Calculated properties

| Compound | Space group | Case | Functional | Result | experimental value |
|---|---|---|---|---|---|
| NiSe6I2 | P-1 | - | r²SCAN+rVV10 | ρ_calc 5.23 g/cm3; formation energy with respect to competing phases 47 meV per atom; cohesive energy 2.74 eV/atom | - |
| montroydite (HgO) | Pnma | - | r²SCAN | ρ_calc 10.78 g/cm3; formation energy with respect to competing phases -350 meV per atom | density 11.03 g/cm³ (powder, 300.5 K, yellow form) |
| KSnAs | P63mc | - | r²SCAN+rVV10 | ρ_calc 4.16 g/cm3; formation energy with respect to competing phases -36 meV per atom; cohesive energy 2.99 eV/atom | - |
| CuAu5 | P4/mmm | - | r²SCAN | ρ_calc 17.47 g/cm3; formation energy with respect to competing phases 2 meV per atom; DOS at the Fermi level 0.27 per eV per atom | - |
| SeO2 | Pbcm | - | r²SCAN+rVV10 | ρ_calc 4.40 g/cm3; cohesive energy 3.52 eV/atom | SeO2 (downeyite, P42/mbc): density 4.161 g/cm³ (X-ray) |
| PbPtF8 | P1 | - | r²SCAN | ρ_calc 6.96 g/cm3; formation energy with respect to competing phases 26 meV per atom; cohesive energy 3.28 eV/atom | - |
| Th2CO2 | P-3m1 | - | r²SCAN | ρ_calc 10.11 g/cm3; formation energy with respect to competing phases 47 meV per atom; cohesive energy 7.68 eV/atom | - |
| Na5(CN2)2(N3) | P-1 | - | r²SCAN+rVV10 | ρ_calc 1.88 g/cm3; formation energy with respect to competing phases 60 meV per atom; cohesive energy 4.33 eV/atom | - |
| NaInSn6 | Fm-3m | - | r²SCAN | ρ_calc 6.60 g/cm3; formation energy with respect to competing phases 180 meV per atom; cohesive energy 2.81 eV/atom; DOS at the Fermi level 0.52 per eV per atom | - |
| Tl2PO3 | Pbca | - | r²SCAN+rVV10 | ρ_calc 7.52 g/cm3; formation energy with respect to competing phases 34 meV per atom; cohesive energy 4.46 eV/atom | - |
| LiICl2 | R-3m | - | r²SCAN+D4 | ρ_calc 3.17 g/cm3; formation energy with respect to competing phases 69 meV per atom | - |
| SrLaSn2As3 | R3m | - | r²SCAN+rVV10 | ρ_calc 5.80 g/cm3; formation energy with respect to competing phases 30 meV per atom; cohesive energy 4.15 eV/atom | - |
| Li3AlF6 | R3 | - | r²SCAN | ρ_calc 2.93 g/cm3; formation energy with respect to competing phases -21 meV per atom; cohesive energy 4.83 eV/atom | - |
| YbAg2Si2 | I4/mmm | - | r²SCAN | ρ_calc 8.02 g/cm3; formation energy with respect to competing phases -4 meV per atom; cohesive energy 3.78 eV/atom; DOS at the Fermi level 0.46 per eV per atom | - |
| TlAgSe | Pnma | - | r²SCAN+rVV10 | ρ_calc 8.99 g/cm3; formation energy with respect to competing phases -17 meV per atom; cohesive energy 3.05 eV/atom | density 8.93 g/cm³ (TiNiSi type, X-ray diffraction) |
| NdTiO2N | P21/c | no spin | r²SCAN | ρ_calc 6.57 g/cm3; DOS at the Fermi level 0.016 per eV per atom | - |
| SrPt2Al2 | I4/mmm | - | r²SCAN | ρ_calc 8.71 g/cm3; formation energy with respect to competing phases 130 meV per atom; cohesive energy 5.01 eV/atom; DOS at the Fermi level 0.53 per eV per atom | - |
| KBaAlF6 | P3m1 | - | r²SCAN | ρ_calc 4.32 g/cm3; formation energy with respect to competing phases -12 meV per atom; cohesive energy 5.18 eV/atom | - |
| PdCuH | P4/mmm | - | GGA-PBEsol | ρ_calc 9.89 g/cm3; DOS at the Fermi level 0.22 per eV per atom | - |
| CsBi2ClF6 | C2/m | - | r²SCAN+rVV10 | ρ_calc 6.40 g/cm3; formation energy with respect to competing phases 43 meV per atom; cohesive energy 3.82 eV/atom | - |
| Cs3LiHf4S10 | Cm | - | r²SCAN+rVV10 | ρ_calc 4.85 g/cm3; cohesive energy 5.22 eV/atom | - |
| PdSbTe | P213 | - | r²SCAN+rVV10 | ρ_calc 8.31 g/cm3; formation energy with respect to competing phases -33 meV per atom; cohesive energy 3.63 eV/atom; DOS at the Fermi level 0.44 per eV per atom | - |
| BaCaRh2H6 | P4/mmm | - | r²SCAN | ρ_calc 6.00 g/cm3; formation energy with respect to competing phases 44 meV per atom; cohesive energy 3.48 eV/atom; DOS at the Fermi level 0.18 per eV per atom | - |
| defect chalcopyrite ZnGa2Te4 | I-4 | - | r²SCAN | ρ_calc 5.51 g/cm3; formation energy with respect to competing phases -16 meV per atom; cohesive energy 2.79 eV/atom | density 5.67 g/cm³ (defect chalcopyrite, structure uncertain) |
| BaNbN2 | P4/nmm | - | r²SCAN+rVV10 | ρ_calc 6.33 g/cm3; formation energy with respect to competing phases 122 meV per atom; cohesive energy 5.86 eV/atom; DOS at the Fermi level 0.62 per eV per atom | - |
| Na3BaTl2 | P6/mmm | - | GGA-PBEsol | ρ_calc 5.23 g/cm3; DOS at the Fermi level 0.57 per eV per atom | - |
| CsLi2PbCl5 | P4/mmm | - | r²SCAN+rVV10 | ρ_calc 3.96 g/cm3; formation energy with respect to competing phases 8 meV per atom; cohesive energy 3.48 eV/atom | - |
| SrPtGe | P213 | - | r²SCAN | ρ_calc 8.11 g/cm3; formation energy with respect to competing phases -95 meV per atom; cohesive energy 4.78 eV/atom; DOS at the Fermi level 0.18 per eV per atom | - |
| BaGa3Al | I-4m2 | - | r²SCAN | ρ_calc 5.54 g/cm3; formation energy with respect to competing phases 7 meV per atom; cohesive energy 3.30 eV/atom; DOS at the Fermi level 0.21 per eV per atom | - |
| Lu2Mg2Ru | I4/mmm | - | r²SCAN | ρ_calc 7.37 g/cm3; formation energy with respect to competing phases -5 meV per atom; cohesive energy 3.99 eV/atom; DOS at the Fermi level 0.44 per eV per atom | - |
| InSeBr | P3m1 | - | r²SCAN+rVV10 | ρ_calc 4.78 g/cm3; cohesive energy 3.07 eV/atom | InSeBr (CdCl2 type, R-3m): density 5.11 g/cm³ (experimental density, not X-ray) |
| Mg(OH)F | Pmn21 | - | r²SCAN | ρ_calc 2.87 g/cm3; formation energy with respect to competing phases 10 meV per atom; cohesive energy 4.55 eV/atom | Mg(OH)F (phase not stated): density 2.743 g/cm³ (X-ray density, X-ray cell volume) |